DFT results

Al substituting for Si in YScSi2O7 (C2) (1 in 6) was studied in r²SCAN+D3(BJ) (remark: doubtful: it includes the strain energy of another functional's geometry), where its substitution energy E$_{sub}$ equals 2.77 eV.
Within r²SCAN+rVV10, a P-on-Te substitution (P$_{\mathrm{Te}}$) in SnSiTe (P4/nmm) (1 in 8) is found to have a substitution energy E$_{sub}$ of 0.87 eV.
Within SevenNet-l3i5 (machine-learned potential), a Ga-on-Si substitution (Ga$_{\mathrm{Si}}$) (next to 4 Ni) in CoNi$_3$Si$_8$ (Pmmm) (1 in 16) is found to have a substitution energy E$_{sub}$ of -0.08 eV.
Within PBE, a Zr-on-Ti substitution (Zr$_{\mathrm{Ti}}$) in Ti$_2$CGe MAX phase (P6$_3$/mmc) (1 in 16) is found to have a substitution energy E$_{sub}$ of 0.26 eV.